Relaxed structures from a DFT study of an extra Cl atom in amorphous TaC

They can include metastable forms, forms that only their symmetry keeps from distorting, and reference structures, such as a clean host or a free molecule. Many lattices were held, and may come from another functional. Learned potentials proposed many of the starting structures, and made any amorphous part.

A cell of the glass after its guest was taken out (56 C and 56 Ta atoms), relaxed in r2SCAN:
112
Lattice="11.2233 -0.0513 -0.0005 -0.0478 10.938 -0.0806 0.0015 -0.0796 11.1271" pbc="T T T"
Ta 1.512 2.813 0.073
C 1.725 9.218 0.119
C 8.49 2.001 0.156
Ta 7.255 4.027 0.303
C 5.813 0.27 0.378
C 0.46 1.126 0.38
C 4.888 8.445 0.357
C 8.624 9.375 0.396
Ta 0.706 5.694 0.508
C 10.909 10.843 0.558
Ta 4.431 2.032 0.754
Ta 10.793 8.674 0.755
Ta 3.676 4.932 0.964
C 8.159 8.197 1.07
C 11.06 3.655 1.181
Ta 6.161 6.861 1.158
Ta 2.954 7.803 1.475
Ta 1.85 10.908 1.528
Ta 7.181 1.246 1.559
C 7.926 5.508 1.641
C 2.845 2.932 1.9
C 6.031 2.955 1.898
Ta 10.375 1.637 2.019
Ta 5.091 9.893 2.087
C 2.02 5.904 2.262
Ta 9.653 4.513 2.435
C 3.308 1.743 2.635
C 4.767 6.191 2.559
Ta 8.396 9.79 2.631
Ta 1.341 3.968 2.805
C 3.087 9.638 2.812
C 10.307 8.617 2.866
Ta 8.605 7.059 2.997
Ta 6.276 4.651 3.187
C 6.651 0.12 3.311
C 0.703 0.947 3.372
Ta 0.384 7.029 3.354
C 9.47 2.805 3.603
Ta 5.305 1.96 3.727
Ta 3.318 5.757 4.035
Ta 5.892 7.478 4.084
Ta 2.607 0.337 4.21
C 10.075 5.796 4.211
Ta 10.819 10.193 4.325
C 4.574 4.069 4.435
C 7.919 8.468 4.401
Ta 8.251 1.187 4.453
C 6.983 2.955 4.545
Ta 3.068 8.609 4.726
C 1.649 3.817 4.84
C 7.25 5.853 4.764
Ta 11.084 2.306 4.919
Ta 8.575 4.152 5.127
C 1.748 6.897 5.107
Ta 5.998 10.289 5.125
C 4.609 3.185 5.539
C 1.364 9.88 5.467
C 4.543 7.056 5.569
C 7.207 8.542 5.622
C 9.955 0.684 5.666
C 4.092 10.505 5.948
Ta 5.571 5.154 6.025
Ta 0.409 5.282 5.975
Ta 9.021 7.009 5.965
C 1.811 3.198 6.062
C 9.952 8.931 6.341
C 7.387 0.474 6.479
Ta 3.481 1.76 6.58
Ta 6.408 2.394 6.609
C 10.241 3.55 6.62
Ta 0.582 8.093 6.553
C 9.636 4.883 6.956
Ta 3.11 6.882 7.065
Ta 11.121 10.737 7.128
Ta 9.098 1.736 7.339
Ta 6.056 7.749 7.326
Ta 8.144 9.644 7.28
Ta 2.691 9.891 7.399
C 1.185 6.261 7.833
C 1.852 0.858 7.874
Ta 0.79 2.674 7.899
C 4.273 5.366 8.019
Ta 5.461 10.674 7.993
C 5.07 1.947 8.124
Ta 7.78 4.641 8.121
C 8.337 6.918 8.122
C 5.764 5.753 8.2
C 4.283 8.581 8.393
C 0.588 9.222 8.373
Ta 10.585 5.543 8.798
C 10.468 1.181 8.921
C 7.747 7.836 8.968
C 7.455 10.705 8.994
Ta 2.407 4.824 9.12
Ta 3.402 1.458 9.332
Ta 5.19 3.923 9.305
Ta 1.407 7.743 9.545
Ta 6.755 1.635 9.737
C 0.538 4.078 9.715
Ta 0.962 10.82 9.715
Ta 4.509 6.852 9.833
C 8.796 4.668 9.98
Ta 9.953 2.954 10.209
C 5.071 0.337 10.288
Ta 6.788 9.058 10.304
Ta 3.677 9.611 10.279
Ta 9.153 0.069 10.411
C 3.486 3.342 10.419
C 10.757 7.021 10.39
C 2.612 6.237 10.742
Ta 8.696 6.639 10.693
C 5.612 5.315 10.924

A cell of the glass with one added Cl atom (56 C, 1 Cl and 56 Ta atoms), relaxed in r2SCAN:
113
Lattice="11.2233 -0.0513 -0.0005 -0.0478 10.938 -0.0806 0.0015 -0.0796 11.1271" pbc="T T T"
C 1.792 9.3 0.028
C 8.483 1.865 0.169
Ta 1.527 2.801 0.156
C 8.724 9.209 0.254
C 5.638 0.179 0.394
C 0.364 1.147 0.436
Ta 7.239 4.004 0.358
Ta 0.658 5.685 0.497
C 4.604 8.298 0.604
C 10.938 10.828 0.667
Ta 4.39 2.042 0.789
Ta 10.89 8.704 0.788
Ta 3.675 4.958 1.04
C 8.15 8.162 1.008
Ta 6.184 6.916 1.17
C 11.08 3.619 1.269
Ta 1.963 0.038 1.548
Ta 7.116 1.174 1.519
Ta 2.673 7.908 1.479
C 7.897 5.469 1.723
C 6.028 2.948 1.905
C 2.837 2.965 1.967
Ta 10.291 1.611 2.135
Ta 4.988 9.87 2.066
C 2.015 5.899 2.267
Ta 9.653 4.477 2.477
Ta 8.464 9.799 2.483
C 4.884 6.133 2.599
C 3.28 1.737 2.67
Ta 1.325 3.978 2.859
C 10.314 8.619 2.869
C 2.963 9.668 2.854
Ta 8.657 7.047 2.999
Ta 6.349 4.648 3.194
C 6.612 0.108 3.274
Ta 0.397 7.009 3.374
C 0.597 0.903 3.452
Ta 5.262 2.033 3.714
C 9.428 2.803 3.695
Ta 3.383 5.818 4.013
Ta 5.889 7.523 4.043
Ta 2.485 0.341 4.24
C 10.063 5.766 4.239
C 7.955 8.562 4.268
Ta 10.711 10.132 4.404
Ta 8.111 1.22 4.46
C 4.487 4.107 4.473
C 6.926 3.044 4.608
C 7.274 5.91 4.749
Ta 3.072 8.625 4.746
C 1.48 3.709 4.876
Ta 5.756 10.401 5.043
Ta 10.957 2.229 5.064
C 1.759 6.859 5.097
Ta 8.604 4.177 5.194
C 7.129 8.728 5.407
C 1.315 9.85 5.451
C 4.494 3.257 5.565
C 4.559 7.06 5.569
C 9.715 0.556 5.8
Ta 8.935 7.047 5.888
Ta 5.637 5.213 6.041
Ta 0.348 5.252 5.99
C 3.941 10.615 5.974
C 1.679 3.152 6.112
C 7.093 0.646 6.362
C 10.007 8.875 6.433
Ta 0.613 8.049 6.494
Ta 3.426 1.783 6.624
Ta 6.327 2.544 6.639
C 10.109 3.618 6.811
Ta 8.22 9.91 6.871
C 9.537 5.041 7.004
Ta 3.075 6.811 7.072
Ta 5.959 7.957 7.103
Ta 11.135 10.767 7.172
Ta 8.959 1.731 7.455
Ta 2.65 9.858 7.46
C 1.211 6.188 7.849
C 7.966 7.579 7.835
C 1.83 0.844 7.923
Ta 5.58 10.84 7.922
Ta 0.729 2.663 7.971
C 4.265 5.352 8.049
C 5.002 2.033 8.143
C 5.693 5.89 8.176
Ta 7.757 4.775 8.263
C 0.652 9.194 8.357
C 3.555 8.295 8.607
C 7.713 0.09 8.719
Ta 10.625 5.463 8.823
Ta 9.895 8.376 8.801
C 10.477 1.184 8.942
C 8.272 6.872 8.995
Ta 2.419 4.768 9.19
Ta 3.36 1.498 9.365
Ta 5.19 3.987 9.354
Cl 6.142 8.886 9.473
Ta 1.522 7.718 9.557
Ta 6.855 1.734 9.671
C 0.552 4.025 9.793
Ta 0.923 10.812 9.761
Ta 4.46 6.858 9.925
C 8.873 4.498 10.068
Ta 9.145 -0.077 10.226
C 5.108 0.547 10.269
Ta 9.998 2.823 10.321
C 10.825 7.045 10.383
Ta 3.84 9.697 10.359
C 3.492 3.364 10.484
C 2.604 6.227 10.798
C 5.657 5.355 10.935
Ta 8.84 6.41 10.929
